{"compound": "Ga2AlN3", "space_group": "Cmc2_1", "method": "DFT (PBEsol)", "longest N bond length in the first coordination shell [angstrom]": 1.955}
{"compound": "CeB3C3", "space_group": "R3m", "system": "+3% biaxial strain in the (0001) plane", "method": "DFT (PBE)", "largest local magnetic moment (spin contribution) [μB]": 0.110}
{"compound": "Ni3Co3FeMn", "space_group": "P4mm", "method": "DFT (PBEsol)", "a-axis lattice constant [angstrom]": 3.487, "c [angstrom]": 6.977, "mass density [g/cm3]": 9.073, "nearest-neighbor distance averaged over all atoms [angstrom]": 2.450}
{"compound": "Ru5W2Ta3", "space_group": "P2/m", "system": "-1% biaxial strain in the (001) plane", "method": "DFT (PBE)", "mean density of states in a window of roughly ±0.2 eV centred on EF [states/eV per atom]": 0.642, "mean in-plane normal stress in the tension-positive convention [GPa]": -3.733}
{"compound": "ZrTaSi2", "space_group": "R-3m", "system": "+1% biaxial strain in the (0001) plane", "method": "DFT (PBEsol)", "lowest zone-center optical phonon frequency (negative if imaginary) [1/cm]": 146.9}
{"compound": "LiAu4", "space_group": "R-3m", "system": "-1.5% biaxial strain in the (0001) plane, other dimensions held", "method": "DFT (PBE)", "nearest-neighbor distance averaged over all atoms [angstrom]": 2.746, "shortest center-to-vertex distance in the Au coordination polyhedron [angstrom]": 2.681, "longest Au bond length in the first coordination shell [angstrom]": 3.049}
{"compound": "Nb2O5", "space_group": "I4/mmm", "method": "DFT (PBE)", "computed band gap [eV]": 1.09, "experiment": "Nb2O5 (phase not stated): band gap 3.4 eV (approximate)"}
{"compound": "NbSnPb2O6", "space_group": "P4/mmm", "method": "MACE-MPA-0 (machine-learned potential)", "lowest zone-center optical phonon frequency (negative if imaginary) [1/cm]": -97.30}
{"compound": "Al6Cu2AgCo", "space_group": "P3m1", "system": "-1.6% uniaxial strain along [0001]", "method": "SevenNet-l3i5 (machine-learned potential)", "energy relative to the unstrained structure [meV atom⁻¹]": 1.287, "uniaxial stress (+ tensile, − compressive) [GPa]": -1.726}
{"compound": "Mn17Sm2C3", "space_group": "R-3m", "method": "DFT (PBE)", "a-axis lattice constant [angstrom]": 8.624, "c [angstrom]": 12.51}
{"compound": "vacancy-ordered double perovskite PdCs2Br6", "method": "DFT (PBE)", "computed min. direct gap [eV]": 0.693}
{"compound": "perovskite TiHgO3", "space_group": "R-3c", "system": "-2% uniaxial strain along [1-100]", "method": "PET-MAD-S 1.6 (machine-learned potential)", "energy relative to the unstrained structure [meV atom⁻¹]": 3.446, "uniaxial stress (+ tensile, − compressive) [GPa]": -4.820}
{"compound": "In2PAs", "space_group": "P3m1", "system": "-0.5% uniaxial strain along [0001]", "method": "PET-OMat-S (machine-learned potential)", "remark": "without LO-TO splitting", "highest phonon wavenumber at q = 0 (without LO–TO splitting) [1/cm]": 288}
{"compound": "LuLiK2Cl6", "space_group": "R-3m", "method": "DFT (r2SCAN)", "mh* (harmonic average over directions) [mₑ]": 1.619}
{"compound": "In2Pt8Te", "space_group": "P4/mmm", "method": "DFT (LDA)", "mean density of states in a window of roughly ±0.4 eV centred on EF [states/eV per atom]": 0.394}
{"compound": "ordered HgS0.25Se0.25Te0.5", "space_group": "P3m1", "method": "DFT (r2SCAN)", "mass density [g/cm3]": 7.655, "nearest-neighbor distance averaged over all atoms [angstrom]": 2.704, "a-axis lattice constant [angstrom]": 4.471, "c [angstrom]": 29.29, "Hg-site bond length averaged over the 4 nearest neighbours [angstrom]": 2.744}